Calculated properties

With PBEsol on rescaled r2SCAN geometries, we obtain for the Mo_Cu-C_i pair in cubic copper (No. 225) (supercell of 108 sites, pair distance 1.88 Å, 4 shared host neighbours, C with 5 neighbouring Cu) (remark: not checked against measurements) a binding energy (positive if they attract) of 1.230 eV.